Calculated properties

Task: estimate the DFT-PBEsol result for Sc$_2$CoIn (No. 123).
Answer: computed band gap 0.00 eV

Q: What does HSE06+D3 give for Hf$_2$SnS$_4$Se$_2$ (No. 156) (under 2 GPa pressure)?
A: The computed band gap is 1.23 eV.